First-principles data

Within r2SCAN+rVV10, the reaction O-SiH(NMe2)2* → O-SiH2(NMe2)* + MeN=CH2 (β-hydride elimination; following O-H* + SiH(NMe2)3 → O-SiH(NMe2)2* + HNMe2; the grafted Si is bonded to one O of the surface) on amorphous SiO2 with 4.1 OH per nm² (1.45 nm² cell) (remark: one patch of a glass that a learned potential made) is found to have a d(Si–H) at the TS (bond formed) of 1.78 Å, a d(C–H) at the TS (bond cleaved) of 1.24 Å, a d(Si–N) at the TS (bond cleaved) of 2.38 Å and a lower bound on the size of the imaginary frequency along the reaction coordinate at the TS of 318 cm⁻¹.
Within r2SCAN with semicore states, an In atom (bonded to 6 O at 2.09 to 2.35 Å) in a-InGaZnO4 obtained at a quenching rate of 270 K ps⁻¹ (non-defective cell, melt-quench realization 6) (remark: such values missed their lab check, which had only other elements; a learned potential made the glass) is found to have a nuclear quadrupole interaction constant C_Q(¹¹⁵In) of 231 MHz.
Within r²SCAN, an O atom (bonded to 1 In and 2 Ga at 1.83 to 2.15 Å) in indium gallium oxide (amorphous, 1 In per 2 Ga) (non-defective cell, melt-quench realization 2) (remark: such values missed their lab check; a learned potential made the glass) is found to have a ¹⁷O quadrupolar coupling constant C_Q of 6.25 MHz and an EFG asymmetry parameter η of 0.16.
Within ωB97X-D3(BJ), gaseous IrH2F⁺ (doublet, cation of: fluorodihydridoiridium) is found to have an Ir(center)–H(ligand) distance of 1.531 Å, an Ir–F distance of 1.794 Å, a ∠F–Ir–H of 95 ° and an angle subtended at Ir by two H atoms of 73 °.